formula  symmetry  system  method  remark  ΔE_sub [eV]
Sr3TiO5  I4/mcm, no. 140  Rb_Sr (10-fold site), 1 in 12  HSE06  doubtful: it includes the strain energy of another functional's geometry  4.05
Pd2InSb  P-6m2, no. 187  Ga_In, 1 in 8  HSE06  -  0.06
HfTaV2Ge2  P4mm, no. 99  Sc_Hf, 1 in 4  PBEsol  -  -0.10
Cd3PCl3  Pm, no. 6  N_P, 1 in 4  r2SCAN  -  1.32
LaPd2Al3  P6/mmm, no. 191  Li_Pd, 1 in 12  PBEsol  -  1.38
Cs2SnBr2Cl4  I4/mmm  I substituting for Br, 1 in 8  r2SCAN+D3(BJ)  doubtful: it includes the strain energy of another functional's geometry  0.59
Ti2V5W5  P3m1, no. 156  Mn_V (next to 2 Ti, 3 V and 9 W), 1 in 15  WC  doubtful: it includes the strain energy of another functional's geometry  -0.20
2H-tantalum disulphide  P63/mmc, no. 194  Sn_Ta, 1 in 8  r2SCAN  doubtful: it includes the strain energy of another functional's geometry  4.22
Zr3Pd2Al  P4/mmm  Y substituting for Zr (next to 4 Al, 4 Pd and 4 Zr), 1 in 12  r2SCAN  -  0.23
HfZrTa2Ge2  I4mm, no. 107  vanadium dopant on a tantalum site, 1 in 10  r2SCAN  -  -0.19
In5AlP4Sb2  P1, no. 1  Sn_In (site 1 of 5), 1 in 20  HSE06  doubtful: it includes the strain energy of another functional's geometry  0.92
chalcopyrite ZnSnP2  I-42d  F substituting for P, 1 in 16  r2SCAN  -  -2.02
YCuO3  Pbcm, no. 57  N_O (next to 2 Cu), 1 in 24  MACE-MPA-0+D3(BJ) (machine-learned potential)  -  3.96
ScCoIn5  P4/mmm, no. 123  Ni_Co, 1 in 4  PET-OMat-S (machine-learned potential)  -  -0.35
O1-nickel(IV) oxide  P-3m1, no. 164  Ti_Ni, 1 in 9  optB88-vdW  doubtful: it includes the strain energy of another functional's geometry  -6.13
D019 Ti3In  P63/mmc  Mo substituting for Ti, 1 in 18  HSE06  -  0.23
CoTeBr  Cm, no. 8  I_Te, 1 in 12  PET-OMat-S (machine-learned potential)  doubtful: it includes the strain energy of another functional's geometry  0.79
MAX-phase Ti2GaN  -  W_Ti, 1 in 16  HSE06  -  2.45
tungsten(IV) telluride  -  Bi_Te in a sheet, 1 in 24  MACE-MPA-0 (machine-learned potential)  -  0.85
Ba2BiTaO6  R-3, no. 148  Sn_Ta, 1 in 4  r2SCAN  -  6.10
Cd3Zn2S3Te2  Cm, no. 8  Hg_Cd (site 2 of 3), 1 in 9  r2SCAN+D3(BJ)-ATM  -  1.05
Sc3Co8Sn  P3m1  Zn substituting for Co (site 1 of 4), 1 in 24  PBEsol  -  0.17
In3Ga3N2As4  Cm, no. 8  C_N, 1 in 6  LDA  doubtful: it includes the strain energy of another functional's geometry  2.57
SrMgIn3  I-4m2, no. 119  Pb_In (5-fold site), 1 in 15  SCAN+rVV10  doubtful: it includes the strain energy of another functional's geometry  0.24